Formula	Symmetry	Case	Functional	Remark	Result
Sc<sub>3</sub>RuCoAlGa<sub>3</sub>	P-6	-	DFT (LDA)	doubtful: it includes the strain energy of another functional's geometry	mixing energy relative to Sc<sub>3</sub>RuCoGa<sub>4</sub> and Sc<sub>3</sub>RuCoAl<sub>4</sub> in the P-6 structure 30.98 meV/atom
LiNbO3-type zinc metagermanate	-	-	hybrid DFT (HSE06)	-	theoretical largest energy gap near the Fermi level 3.684 eV; theoretical HOMO-LUMO gap 3.684 eV
Sc<sub>3</sub>AlO<sub>6</sub>	Cmc2<sub>1</sub>	Cl<sub>O</sub> (site 2 of 4), 1 of 24 replaced	DFT (r2SCAN)	-	net spin magnetisation per cell 1 μ_B; largest local magnetic moment (spin contribution) 0.133 μ_B
AgCd2InS4	I-42m	Pb substituting for In, 1 in 5	DFT (r2SCAN)	doubtful: the moment doesn't fit the electron count, so bands are partly filled on this k-mesh	net spin magnetisation per cell 0.750 μ_B; largest local magnetic moment (spin contribution) 0.120 μ_B
Y4AgAl3	P4/mmm	-	DFT (r2SCAN)	-	atomic volume 23.6 Å³/atom
SrHfIr2Al	I-4m2	neutral Hf vacancy, 25-atom cell	hybrid DFT (HSE06)	-	N(E) within ~0.4 eV of E<sub>F</sub> 0.374 states/eV per atom
ordered Cs<sub>0.5</sub>K<sub>0.5</sub>C	Pnma	(010) face, film thickness 11.7 Å	optB86b-vdW	-	electron affinity χ 1.46 eV
Ga<sub>2</sub>Al<sub>5</sub>SiP<sub>2</sub>Sb<sub>6</sub>	Cm	middle dopant pair	hybrid DFT (HSE06)	-	theoretical largest energy gap near the Fermi level 0.510 eV; theoretical HOMO-LUMO gap 0.000 eV